Simulation summary

Calculations on Ga4 Ir1 Rh1 Sr2 in Amm2 with r²SCAN yield a Sr 4d partial density of states at the Fermi level per eV per Sr atom of 0.35, a Rh 4d partial density of states at the Fermi level per eV per Rh atom of 0.47, an Ir 5d partial density of states at the Fermi level per eV per Ir atom of 0.52, a Ga 4s partial density of states at the Fermi level per eV per Ga atom of 0.052 and a Ga 4p partial density of states at the Fermi level per eV per Ga atom of 0.41.

With r²SCAN, we obtain for Zr2Co3Ge4 in Cmce a Zr 4d partial density of states at the Fermi level per eV per Zr atom of 0.71, a Co 3d partial density of states at the Fermi level per eV per Co atom of 0.81, a Ge 4s partial density of states at the Fermi level per eV per Ge atom of 0.016 and a Ge 4p partial density of states at the Fermi level per eV per Ge atom of 0.18.

Calculations on B4 Ir2 La2 Rh3 in Fmmm with r²SCAN yield a La 5d partial density of states at the Fermi level per eV per La atom of 0.60, a La 4f partial density of states at the Fermi level per eV per La atom of 0.098, a Rh 4d partial density of states at the Fermi level per eV per Rh atom of 0.37, an Ir 5d partial density of states at the Fermi level per eV per Ir atom of 0.17 and a B 2p partial density of states at the Fermi level per eV per B atom of 0.16.

Calculations on Ir6 Sn1 Zn5 in Immm with r²SCAN yield an Ir 5d partial density of states at the Fermi level per eV per Ir atom of 0.40, a Zn 3d partial density of states at the Fermi level per eV per Zn atom of 0.020, a Sn 5s partial density of states at the Fermi level per eV per Sn atom of 0.026 and a Sn 5p partial density of states at the Fermi level per eV per Sn atom of 0.14.

With r²SCAN, we obtain for Co7Pd in P-6m2 a Co 3d partial density of states at the Fermi level per eV per Co atom of 0.81 and a Pd 4d partial density of states at the Fermi level per eV per Pd atom of 0.23.

With r²SCAN, we obtain for Pd2 Pt1 Zr1 in Cmcm a Zr 4d partial density of states at the Fermi level per eV per Zr atom of 0.26, a Pd 4d partial density of states at the Fermi level per eV per Pd atom of 0.16 and a Pt 5d partial density of states at the Fermi level per eV per Pt atom of 0.14.

Calculations on Au1 Cu1 Mg3 Pt1 Y3 in P6̄ with r²SCAN yield an Y 4d partial density of states at the Fermi level per eV per Y atom of 1.21, a Pt 5d partial density of states at the Fermi level per eV per Pt atom of 0.14, a Cu 3d partial density of states at the Fermi level per eV per Cu atom of 0.079 and an Au 5d partial density of states at the Fermi level per eV per Au atom of 0.069.

With r²SCAN, we obtain for Ni2 Pt7 in P3̄1m a Ni 3d partial density of states at the Fermi level per eV per Ni atom of 0.27 and a Pt 5d partial density of states at the Fermi level per eV per Pt atom of 0.68.

Calculations on Cu4 Pt3 Ti4 in Immm with r²SCAN yield a Ti 3d partial density of states at the Fermi level per eV per Ti atom of 1.04, a Pt 5d partial density of states at the Fermi level per eV per Pt atom of 0.21 and a Cu 3d partial density of states at the Fermi level per eV per Cu atom of 0.086.

Calculations on La16 Ni8 O33 in I4̄ with r2SCAN+U yield a La 5d partial density of states at the Fermi level per eV per La atom of 0.002, a La 4f partial density of states at the Fermi level per eV per La atom of 0.001, a Ni 3d partial density of states at the Fermi level per eV per Ni atom of 0.093 and an O 2p partial density of states at the Fermi level per eV per O atom of 0.045.

With r²SCAN, we obtain for Au3 In1 Sn3 in R3̄ an Au 5d partial density of states at the Fermi level per eV per Au atom of 0.089, an In 5s partial density of states at the Fermi level per eV per In atom of 0.18, an In 5p partial density of states at the Fermi level per eV per In atom of 0.29, a Sn 5s partial density of states at the Fermi level per eV per Sn atom of 0.077 and a Sn 5p partial density of states at the Fermi level per eV per Sn atom of 0.44.

Calculations on Mg2FeGe2 in C2/m with r²SCAN yield a Fe 3d partial density of states at the Fermi level per eV per Fe atom of 0.75, a Ge 4s partial density of states at the Fermi level per eV per Ge atom of 0.024 and a Ge 4p partial density of states at the Fermi level per eV per Ge atom of 0.25.

With r²SCAN, we obtain for Ag2 Mg1 Ti1 in Fm3̄m a Ti 3d partial density of states at the Fermi level per eV per Ti atom of 1.54 and an Ag 4d partial density of states at the Fermi level per eV per Ag atom of 0.063.

Calculations on As1 S2 Sb3 Y6 in C2/m with r2SCAN+rVV10 yield an Y 4d partial density of states at the Fermi level per eV per Y atom of 0.46, a Sb 5s partial density of states at the Fermi level per eV per Sb atom of 0.003, a Sb 5p partial density of states at the Fermi level per eV per Sb atom of 0.11, an As 4s partial density of states at the Fermi level per eV per As atom of 0.005, an As 4p partial density of states at the Fermi level per eV per As atom of 0.076 and a S 3p partial density of states at the Fermi level per eV per S atom of 0.050.

With r²SCAN, we obtain for H1 Lu1 Ni2 Si1 in Cmcm a Lu 5d partial density of states at the Fermi level per eV per Lu atom of 0.34, a Lu 4f partial density of states at the Fermi level per eV per Lu atom of 0.002, a Ni 3d partial density of states at the Fermi level per eV per Ni atom of 0.31, a Si 3p partial density of states at the Fermi level per eV per Si atom of 0.31 and a H 1s partial density of states at the Fermi level per eV per H atom of 0.016.

Calculations on In1 Pd2 Sb1 in P2₁/c with r²SCAN yield a Pd 4d partial density of states at the Fermi level per eV per Pd atom of 0.15, an In 5s partial density of states at the Fermi level per eV per In atom of 0.072, an In 5p partial density of states at the Fermi level per eV per In atom of 0.20, a Sb 5s partial density of states at the Fermi level per eV per Sb atom of 0.054 and a Sb 5p partial density of states at the Fermi level per eV per Sb atom of 0.32.